DFT results

Calculations on B5LaO9 (P21/c) with r²SCAN yield a static relative permittivity of 8.2.
With HSE, we obtain for CdI2-type O2Pt a calculated direct gap E_g^dir of 3.61 eV.
With r²SCAN, we obtain for zircon LuO4V a heat of formation of -3.25 eV atom⁻¹.
As measured, Cl2Sn (Pnma) has a cohesive energy of 870.6 kJ/mol (atomisation enthalpy at 298 K). As measured, Cl2Sn (phase not stated) has a density of 3.95 g/cm³ (orthorhombic). With r²SCAN+rVV10, we obtain for Cl2Sn (P-3m1) (no spin) a D_calc of 3.55 g/cm^3 and a cohesive energy E_c of 3.15 eV atom⁻¹.
With r²SCAN, we obtain for GeO4Th (Ama2) (no spin) a calculated band gap of 4.74 eV.
With r²SCAN+rVV10, we obtain for PbAl2I8 (P2/c) a mean atomic volume of 42.5 Å3/atom.
With rev-vdW-DF2, we obtain for HfBr2 (P-3m1) a heat of formation of -1.06 eV atom⁻¹.
Calculations on CaGaLiMg (F-43m) with GGA-PBEsol yield a mean atomic volume of 20.3 Å3/atom.
Calculations on CsPd3Bi4 (R-3m) with a learned potential, which relaxed it where DFT didn't yield a MLIP equilibrium volume V_0 of 31.14 Å3/atom, a formation energy ΔE_f predicted by a machine-learned interatomic potential (MLIP) for its own relaxed structure of -0.260 eV atom⁻¹ and an energy relative to competing phases after MLIP-only relaxation of 91 meV per atom.
Calculations on ScOCl (Cmcm) with r²SCAN+rVV10 yield a magnetic moment of 0.00 μ_B/atom.
With r²SCAN, we obtain for GaH6O6P3 (R-3c) a D_calc of 1.77 g/cm^3 and a cohesive energy E_c of 4.00 eV atom⁻¹.
With r²SCAN+D4, we obtain for AsClHg2 (P2/m) a mean atomic volume of 28.0 Å3/atom.
Calculations on CKNS (Pbcm) with a symmetry test for piezoelectricity yield a magnitude of d_33 along [001] of 0.0 pC/N, a maximum electromechanical coupling coefficient k_t² of 0.0 %, a highest longitudinal piezoelectric charge constant of 0.0 pC/N, a highest longitudinal piezoelectric stress constant of 0.00 C m⁻², a largest thin-film transverse piezoelectric coefficient e31,f of 0.00 C m⁻² and a highest longitudinal piezoelectric g constant of 0 mV m/N.
With r²SCAN, we obtain for Rh2AgH2 (I4/mmm) a heat of formation of 0.08 eV atom⁻¹.
Calculations on CrIS (P42/mmc) with r²SCAN+rVV10, averaged at 300 K yield a mean hole effective mass m_h* of 1.15 m0.
With GGA-PBEsol, we obtain for NbPdSn (F-43m) (wavelength: 633, thickness: 10) a b* of 4, a chroma √(a*² + b*²) of 5, a flat-surface absorptance averaged over the solar spectrum of 49 %, a luminous transmittance in daylight (10 nm film) of 11 %, a spectral bandwidth of optical hyperbolicity of 0.00 eV and a 633 nm reflectivity contrast between light polarizations of 0 points.